[GGA-PBE] LiAg (space group I41/amd), (001) surface plane, 6.0 Å film (remark: doubtful): electronic DOS in a window of about ±0.2 eV centered on the Fermi energy = 0.387 states/eV per atom
[GGA-PBEsol] Ga5As4Sb (space group Cm), Ge substituting for As (site 2 of 4), 1 in 12 (remark: doubtful: it includes the strain energy of another functional's geometry): substitution energy E_sub = 0.78 eV
[GGA-PBE] Pt2Mo-type VNi2 (space group Immm), (010) surface, 3.6 Å film: calculated bandgap energy = 0.00 eV
[GGA-PBE] ordered Zr0.5Ti0.5O2 (space group I-4m2): volume per atom = 13.1 A^3/atom
[GGA-PBEsol] WC-type molybdenum monophosphide, (11-20) surface plane, 6.4 Å film: surface formation energy = 2.65 J m⁻²
[GGA-PBE] thortveitite-type lutetium disilicate, (110) surface plane, 10.7 Å film: surface formation energy = 0.94 J m⁻²
[GGA-PBE] InGaNAs (space group P3m1), (11-20) surface plane, 7.4 Å film: nearest-neighbor distance averaged over all atoms = 2.170 Å, film thickness (nucleus to nucleus) = 6.950 Å, smallest interatomic separation = 1.924 Å
[CHGNet 0.3.0+D3(BJ) (machine-learned potential)] ordered GaTe0.5Se0.5 (space group R3m), 2D sheet, 2 layers: cleavage energy = 0.42 J m⁻²
[optB88-vdW] WMoSeTe3 (space group Imm2): hole effective mass m_h* harmonically averaged over directions = 0.606 m_0
[GGA-PBEsol] ScAu2In (space group Fm-3m), (110) surface, 9.5 Å film: electronic DOS in a window of about ±0.2 eV centered on the Fermi energy = 0.575 states/eV per atom
[PBE+D3(BJ)] W2Mo2S5Se3 (space group Cm): average spacing between neighboring layers = 6.173 Å
[GGA-PBEsol] rock-salt lithium bromide (space group Fm-3m), (001) surface plane, 16.2 Å film: ionisation energy = 6.57 eV